Computed values

Formula  Space group  Method  Result  measured
Li2CuTaO4  P21/c  r2SCAN meta-GGA  density ρ 6.38 g/cm3; ΔE vs. competing phases 30 meV atom⁻¹; energy of cohesion 5.62 eV per atom  -
rutile NiF2  P42/mnm  r²SCAN+U  density ρ 4.80 g/cm3; ΔE vs. competing phases -665 meV atom⁻¹  density = 4.814 g/cm³ (298 K, X-ray lattice constants)
LaIr2Si2  I4/mmm  r2SCAN meta-GGA  density ρ 10.90 g/cm3; ΔE vs. competing phases -89 meV atom⁻¹; energy of cohesion 6.63 eV per atom; DOS at EF 0.31 per eV per atom  -
Cs2NaSbS4  C2  r²SCAN+rVV10  density ρ 3.29 g/cm3; energy of cohesion 3.25 eV per atom  -
sodium aluminum silicide (Na2AlSi)  P4/nmm  r2SCAN meta-GGA  density ρ 1.69 g/cm3; ΔE vs. competing phases 28 meV atom⁻¹; energy of cohesion 2.69 eV per atom; DOS at EF 0.17 per eV per atom  -
famatinite Cu3SbS4  I-42m  r²SCAN+rVV10  density ρ 4.78 g/cm3; ΔE vs. competing phases 18 meV atom⁻¹; energy of cohesion 3.75 eV per atom  density = 4.687 g/cm³ (famatinite, 299 K, X-ray density)
lanthanum molybdenum nitride (LaMoN3)  R3c  r2SCAN meta-GGA  density ρ 7.00 g/cm3; ΔE vs. competing phases -7 meV atom⁻¹; energy of cohesion 5.88 eV per atom  -
barium platinum oxide (BaPtO2)  Cmcm  r2SCAN meta-GGA  density ρ 7.80 g/cm3; ΔE vs. competing phases 47 meV atom⁻¹; energy of cohesion 5.14 eV per atom  -